Q: What does r2SCAN give for an O atom (bonded to 1 In, 1 Ga and 2 Zn; 2.47 Å from the defect) at interstitial H (charge -1; as a hydroxyl; nearest metals In at 2.5 Å, Zn at 2.6 Å, In at 2.6 Å, Ga at 2.8 Å and Zn at 2.8 Å) in amorphous phase of InGaZnO4 (3 K/ps quench) (remark: not checked against measurements; a learned potential made the glass; it may ionize in a larger cell; metals trap two of the electrons, and in HSE06 such forms are almost never as stable as charge +1; without the cell's charged background, about 0.2 eV higher per unit of positive charge; with the core hole its sign may differ)?
A: The initial-state chemical shift of the O 1s binding energy from its mean in the defect-free film is 0.53 eV and the initial-state oxygen 1s core-electron binding energy minus that of the same atom without the defect is 0.15 eV.

Task: estimate the ωB97X-D3(BJ) result for the reactant complex of the gas-phase oxidative addition Ru(PhEt) + H2O → RuH(PhEt)(OH) (triplet; PhEt: ethylbenzene).
Answer: Hirshfeld charge of the first reactant fragment -0.14 e and net spin population on the first reactant fragment 1.95

Task: estimate the r2SCAN result for LaAu2Si2 in I4/mmm (r2SCAN structure).
Answer: ρ₀λ product along a (constant mean free path approximation) 18.0 ×10⁻¹⁶ Ω m², product of bulk resistivity and electron mean free path for current along c, with constant mean free path 15.8 ×10⁻¹⁶ Ω m² and constant-mean-free-path ρλ (harmonic mean over the three principal axes) 17.2 ×10⁻¹⁶ Ω m²

Q: What does optB88-vdW on rev-vdW-DF2 geometries give for an ordered monolayer of the alcohol C18H38O (R-OH → RO* + ½ H2, R = octadecyl) on bare Cu(111) surface (4.55 molecules per square nanometre, with 1 in the computational cell) (remark: not checked against measurements)?
A: The energy change per molecule on reaction of the gas with the uncoated surface (negative if energy is released) is -2.35 eV.

Task: estimate the ωB97M-V//ωB97X-D3(BJ) result for gaseous La(iPrCp) (name: (isopropylcyclopentadienyl)lanthanum) (remark: not checked against measurements; a ground state's spin is unsure; spin-contaminated; not a one-electron transition, so may not be a spectrum's first strong band).
Answer: vertical ionization potential 4.73 eV

Task: estimate the ωB97M(2)//PBE0-D3(BJ) result for the gas-phase reaction InH2(OEt) → InH + EtOH (remark: not checked against measurements).
Answer: reaction enthalpy ΔH_r at T = 298 K 43.6 kJ mol⁻¹

Task: estimate the rev-vdW-DF2 result for Ir(211) with adsorbed CH3CH2CHCH2 (remark: this method missed its lab check).
Answer: adsorption energy E_ads (negative = bound) -2.12 eV and formation energy ΔE_f with respect to gaseous CH4 and H2 1.34 eV

Task: estimate the ωB97M-V without VV10//ωB97X-D3(BJ) result for gaseous HfCl3(OtBu) (name: (tert-butoxo)trichlorohafnium).
Answer: total dipole moment 3.80 D

Q: What does HSE06 give for substitutional N at the O site in a-InGaZnO with In:Ga:Zn = 1:1:2 (O site, first coordination shell in the undefected structure: 2 Ga (1.84, 1.88 Å) + 1 Zn (1.97 Å)) (remark: a learned potential made the glass; not checked against measurements, and a related check on crystals missed; one site in one model)?
A: The energy of reaction of ½N2 with the oxygen vacancy of charge 0 to give a filled site of charge -1 (Fermi level at the bottom of the conduction band, negative if energetically favourable) is -0.24 eV and the energy of reaction of ½N2 with the oxygen vacancy of charge +2 to give a filled site of charge -1 (Fermi level at the bottom of the conduction band, negative if energetically favourable) is 0.51 eV.

Q: What does ωB97X-D3(BJ) give for the gas-phase oxidative addition Ir(MeCp) + NH3 → IrH(MeCp)(NH2)?
A: The q_Hirshfeld(Ir) in the product is 0.10 e.

Q: What does harmonic transition-state theory on RPBE//rev-vdW-DF2 give for the reaction Al(N(CH3)2)3Cl* → Al(N(CH3)2)2Cl* + N(CH3)2* on Al-terminated γ-TiAl(110)?
A: The 200 °C forward rate constant, log10(k/s⁻¹) is 7.5, the 300 °C forward rate constant, log10(k/s⁻¹) is 8.5, the 400 °C forward rate constant, log10(k/s⁻¹) is 9.2 and the log10 k_b (s⁻¹ per site, unit coverages) at 300 °C is 1.6.

Q: What does r2SCAN+rVV10 on rescaled rev-vdW-DF2 geometries give for Al in place of one Cu atom 3.5 Å below the Al-terminated θ-CuAl2(001) surface (remark: the same calculation in rev-vdW-DF2 missed its lab check on pure metals)?
A: The E_f(Al_Cu) with respect to solid Al and Cu is 1.00 eV.

Q: What does RPBE//rev-vdW-DF2 give for HCHO(a) → CH2(a) + O(a) on the Ru(0001) facet?
A: The E_TS − E_IS, with the adsorbed reactant as initial state is 0.85 eV and the transition-state energy referenced to the vapour-phase reactant is 0.26 eV.

Q: What does LAK + Boltzmann transport with a constant mean free path give for hexagonal zirconium iridium boride ZrIr3B4 in P6_3/m (relaxed using the r2SCAN functional) (remark: not checked against measurements)?
A: The transverse Lorentz-force magnetoresistance Δρ/ρ (mean over three axes, B × MFP = 100 T nm) is 0.85 %, the transverse Lorentz-force magnetoresistance Δρ/ρ (mean over three axes, B × MFP = 1000 T nm) is 32 %, the orbital Δρ/ρ (B ∥ I, three-axis average, Bℓ = 100 T nm) is 0.50 % and the orbital Δρ/ρ (B ∥ I, three-axis average, Bℓ = 1000 T nm) is 19 %.

Q: What does r2SCAN+rVV10 give for the reaction MoO2Cl2 → MoOCl2* + O* at a full inhibitor layer of pivalic acid (bound by tBuCOOH → C5H9O* + O* + ½ H2; 2.6 per nm²) on clean Mo(110) surface (cell footprint 1.54 nm²) (remark: not checked against measurements; from a constrained structure, not a true saddle; the inhibitors move aside, over an unknown barrier; the top may be a constrained point on the way into the layer)?
A: The energy of the transition state with respect to the separated reactants is -0.19 eV and the shift of the transition-state energy by the inhibitor, inhibited less uninhibited surface, each at its best site is 4.98 eV.

Q: What does scalar-relativistic Hartree-Fock give for a neutral Be atom interacting with a neutral Nb atom in vacuum (classical trajectories on the repulsive branch of the lowest potential curve found, at the stated c.m. energy) (remark: not checked against measurements)?
A: The momentum-transport cross section for collisions at 100 eV is 2.28 Å², the momentum-transport cross section for collisions at 300 eV is 1.21 Å², the momentum-transport cross section for collisions at 1000 eV is 0.531 Å² and the momentum-transport cross section for collisions at 3000 eV is 0.213 Å².